crystal, symmetry, case, functional, remark, result
baddeleyite-type HfO₂, -, "titanium-calcium pair (Ti_Hf–Ca_Hf), charge -1, spin 1/2, about C1 symmetry, nucleus: Hf with 7 O at 2.02 to 2.28 Å, 2.15 Å from the atom with the most spin", HSE06 hybrid DFT, this charge is never the stable one, net spin on the atom (in its Voronoi cell) -0.002 electrons; net d spin on the atom (in its PAW sphere) -0.002 electrons
4H-SiC, -, "vacancy-scandium pair (V_C–Sc_Si), 4H polytype, charge 0, spin 1/2, on the hexagonal site of C and the quasi-cubic site of Si, about Cs symmetry, nucleus: Sc with 4 C at 2.13 to 2.91 Å, part of the defect, 2.84 Å from the atom with the most spin", PBEsol on HSE06 geometries, -, net spin on the atom (in its Voronoi cell) 0.157 electrons
GaN, -, "iridium in an interstitial position (Irᵢ), charge 0, spin 1/2, about Cs symmetry, nucleus: Ga with 4 N at 1.91 to 2.06 Å and 1 Ir at 2.43 Å, 2.43 Å from the atom with the most spin, mean of 2 alike", HSE06 hybrid DFT, -, net spin on the atom (in its Voronoi cell) 0.010 electrons; net s spin on the atom (in its PAW sphere) -0.005 electrons; net p spin on the atom (in its PAW sphere) -0.006 electrons; net d spin on the atom (in its PAW sphere) 0.014 electrons
GaP, -, "hydrogen-vacancy pair (Hᵢ–V_Ga), charge 0, spin 1, about C3v symmetry, nucleus: Ga with 4 P at 2.36 Å, 4.6 Å from the atom with the most spin, mean of 3 alike", DD-PBE0 on HSE06 geometries, -, net spin on the atom (in its Voronoi cell) -0.001 electrons
cassiterite (SnO₂), -, "zinc-tantalum pair (Zn_Sn–Ta_Sn), charge 0, spin 1/2, about Cs symmetry, nucleus: Sn with 6 O at 2.01 to 2.14 Å, 2.14 Å from the atom with the most spin", r2SCAN on HSE06 geometries, -, net spin on the atom (in its Voronoi cell) -0.007 electrons
GaAs, -, "tellurium-oxygen pair (Te_As–O_As), charge +1, spin 1/2, about C1 symmetry, nucleus: Ga with 4 As at 2.45 Å, 4.05 Å from the atom with the most spin, the lower in isotropic coupling's size of 2 such", PBEsol on HSE06 geometries, this charge is never the stable one, net spin on the atom (in its Voronoi cell) 0.022 electrons
zircon-type HfSiO₄, -, "yttrium-silicon pair (Y_Hf–Si_Hf), charge 0, spin 1/2, about Cs symmetry, nucleus: Hf with 8 O at 2.08 to 2.29 Å, 4.13 Å from the atom with the most spin", HSE06 hybrid DFT, "a lower, rearranged state exists", net spin on the atom (in its Voronoi cell) 0.000 electrons
ordered Hf₀.₅Zr₀.₅O₂, Pc, "vacancy-tantalum pair (V_O–Ta_Hf), polar orthorhombic phase, Hf and Zr in alternate (001) planes, charge 0, spin 1/2, on the O site with 2 Hf and 2 Zr at a mean 2.19 Å, about C1 symmetry, nucleus: Ta with 6 O at 2.03 to 2.18 Å, part of the defect and with the most spin", PBEsol on HSE06 geometries, -, net spin on the atom (in its Voronoi cell) 0.454 electrons
hexagonal La2O3, P-3m1, "N on O's site next to Si on La's site, charge -1, spin 1/2, on the O site with 4 La at a mean 2.39 Å, about C1 symmetry, nucleus: La with 7 O at 2.32 to 2.79 Å, 3.86 Å from the atom with the most spin", PBEsol on HSE06 geometries, this charge is never the stable one; the cell is far too small for this state, net spin on the atom (in its Voronoi cell) 0.008 electrons
diamond-cubic Ge, Fd-3m, "C on Ge's site next to a vacancy of Ge, at the measured lattice, charge -2, spin 1, about Cs symmetry, nucleus: Ge with 1 C at 1.99 Å and 3 Ge at 2.48 to 2.51 Å, 1.99 Å from the atom with the most spin, mean of 3 alike", DD-PBE0 on HSE06 geometries, -, net spin on the atom (in its Voronoi cell) -0.001 electrons
diamond (C), -, "sulfur-nitrogen pair (S_C–N_C), charge +2, spin 1/2, about C3v symmetry, nucleus: C with 4 C at 1.53 to 1.55 Å, 3.17 Å from the atom with the most spin, mean of 6 alike", r2SCAN on HSE06 geometries, -, net spin on the atom (in its Voronoi cell) 0.006 electrons
monoclinic Ga₂O₃, -, "iron-fluorine pair (Fe_Ga–F_O), charge 0, spin 2, on the O site with 3 Ga at a mean 1.91 Å and the Ga site with 6 O at a mean 2.00 Å, about C1 symmetry, nucleus: F with 2 Ga at 1.90 to 2.13 Å and 1 Fe at 2.26 Å, part of the defect, 2.26 Å from the atom with the most spin", r2SCAN on HSE06 geometries, -, net spin on the atom (in its Voronoi cell) 0.030 electrons